DFT results

Within r2SCAN+rVV10, a 5-atom Ru cluster on bare β-Si3N4(0001) (lowest flat-lying form) (remark: the surface is metastable, as it has a lower form) is found to have a closest Ru···Ru contact within the cluster of 2.21 angstrom, a nearest-neighbor distance to a surface N atom of 1.94 angstrom, a net Bader charge of the cluster of 0.59 e, a Hirshfeld-partitioned net spin moment on the supported cluster of 3.9 μB and an adhesion energy from a single-point free-cluster reference at the supported geometry (positive if bound) of 16.93 eV.